Simulation summary

Ge5PbSi2Sn2 (C2)
functional: DFT-r2SCAN
remark: doubtful: it includes the strain energy of another functional's geometry
energy of mixing from Sn2Si3Ge5 and Sn2Pb3Ge5 in the C2 structure: 10.58 meV/atom